First-principles data

When a Zn atom (neighbours O at 1.90, 1.91 and 1.95 Å; H at 1.85 Å; nearest metal In at 3.04 Å; 1.85 Å from the defect) at an O vacancy holding two H (charge +2; as one H on metal and a hydroxyl; the missing O was bonded to 2 In and 2 Zn; nearest metals Zn at 1.9 Å, In at 2.0 Å, In at 2.3 Å, Zn at 3.0 Å and Zn at 3.5 Å) in In-Zn-O in the amorphous phase (In:Zn at. ratio 1:2) is calculated with HSE06 ΔSCF on r2SCAN geometries (remark: not checked against measurements; a learned potential made the glass; without the cell's charged background, about 0.2 eV higher per unit of positive charge), the Zn 2p chemical shift in binding energy, referenced to the average of all Zn sites in the defect-free film is 0.40 eV.
When an In atom (bonded to 4 O and 2 H; to 5 O without the defect; 2.05 Å from the defect) at an O vacancy holding two H (charge 0; as two H on metals; the missing O was bonded to 2 In and 1 Ga; nearest metals Ga at 1.8 Å, In at 2.1 Å, In at 2.4 Å, Ga at 3.4 Å and Zn at 3.5 Å) in amorphous InGaZnO_x (In/Ga/Zn molar ratio 3/1/2) is calculated with HSE06 on r2SCAN geometries (remark: such values missed their lab check, which had only other elements; a learned potential made the glass), the indium-115 quadrupolar coupling C_Q is 108 MHz.
We ran r2SCAN with semicore states on an O atom (bonded to 3 In and 1 Zn at 2.06 to 2.29 Å) in amorphous InGaZnO_x (In/Ga/Zn molar ratio 2/2/1) (pristine, quenched model 3) (remark: such values missed their lab check; a learned potential made the glass) and found that its C_Q(¹⁷O) is 1.98 MHz.
When an isolated pair of neutral K and Hf atoms (lowest electronic state found, the interaction energy over the bare nuclei's repulsion) is calculated with scalar-relativistic r2SCAN (remark: not checked against measurements; lacks spin-orbit coupling, which matters here), the Coulomb screening function at an internuclear distance of 2.8 Å is -1.81e-05 and the Coulomb screening function at an internuclear distance of 3 Å is -4.03e-05.